Mo3Cu4Al4 (Cm), V_Cu^{×} center (site 1 of 4), 33 atoms per supercell, pure elements as reference by DFT-PBEsol -> energy of formation 1.53 eV
Sc2Rh4ZnSn (R-3m), In substituting for Zn, 1 in 4 by MACE-MPA-0 (machine-learned potential) -> substitution energy -0.14 eV
CoAu2AgIn (P3m1) by PET-OMat-S (machine-learned potential) -> lowest ω_opt(Γ) (< 0 if imaginary) 56.86 cm⁻¹
AgIBr2 (C2/m), (100) surface, t_film = 3.7 Å by DFT-r2SCAN -> E_vac − E_VBM 5.72 eV
kermesite (antimony oxysulfide) (P-1), 2D form, 2-layer-thick film by rev-vdW-DF2 -> E_vac − E_VBM 5.43 eV
beta-cristobalite-type germanium dioxide (I-42d), (110) surface, t_film = 5.4 Å by SCAN -> EA 5.48 eV
Zn3SSeTe (Pm), V_S^{×} center (site 2 of 2), supercell size: 24 atoms by DFT-PBEsol -> calculated widest DOS gap near the Fermi level E_F 0.708 eV, calculated E_LUMO − E_HOMO 0.708 eV
ordered LiBaP0.5Sb0.5 (P-6m2), (11-20) surface, t_film = 4.7 Å by DFT (LDA) -> E_vac − E_VBM 2.95 eV